Computed values

Compound	System	Theory	Remark	Thickness above which it is more stable than the rutile (P42/mnm) phase (at that phase's density) [nm]
a free film of α-PbO2-type (Pbcn) TiO2	with water at a chemical potential of -1.0 eV from a free molecule's energy at 0 K, from bulk and surface energies alone	one-shot HSE06 on r2SCAN+rVV10 orbitals and geometries	the same calculation in r2SCAN+rVV10 missed its lab check; probably wrong, as the bulk phases come out in the wrong order	14